First-principles data

| Crystal | System | Theory | Remark | Ground-state Bader charge of O [e] | Bader charge on O in the core-hole state, including the charge of the hole [e] | Increase in the adsorbate's Bader electron population with the core hole (an overestimate of the charge transfer) |
|---|---|---|---|---|---|---|
| hydroxylated monoclinic ZrO2(-111), with 4.5 bridging OH per nm² | O atom (bonded to H and C, and to Zr of the surface; donating an H bond to O) of intact adsorbed CF3COOH, coverage 0.75 per nm² | r²SCAN on r²SCAN+rVV10 geometries | at best metastable, as a reacted form is lower; a bond of the surface opens | -1.25 | -0.76 | 0.27 |